DFT results

compound; method; remark; formation energy (against NH3(g) and H2(g)) [eV]
Si-terminated HfSi(210) slab with NH₂ adsorbed (bulk axes b < c < a); r²SCAN+rVV10//rev-vdW-DF2; the same calculation in rev-vdW-DF2 missed its lab check; -0.86